Calculated properties

Calculations on cleavage through a sheet of Si on N sites in the (10-10) plane of tantalum mononitride (space group P-6m2) (WC-type lattice, Si density 2.95 nm⁻² or 1 in 4 primitive plane cells, charge-neutral cell, cut between atomic layers 1.70 Å apart, exposing N on one side and Ta on the other) with PBEsol on rescaled r²SCAN geometries (remark: not checked against measurements; may be of another magnetic state; the clean faces are a reconstruction, which may need heat to form) yield a change in relaxed cleavage energy per silicon atom (energy of segregation from the crystal to the cleaved surface, negative means embrittlement) of -3.12 eV, a relative shift of the relaxed separation work from the pure-crystal value of -35.4 % and a relaxed W_sep (total for the two surfaces) of 2.71 J m-2.